Computed values

rhombohedral TiZr$_2$Hf$_2$O$_{10}$ (space group R$\bar{3}$m, no. 166) / MACE-MPA-0 (machine-learned potential) / volume 10.8 Å³/atom
α-quartz SiO2 (space group P3221) / revPBE / computed band gap 5.96 eV [expt.: band gap 9.0 eV (quartz, approximate)]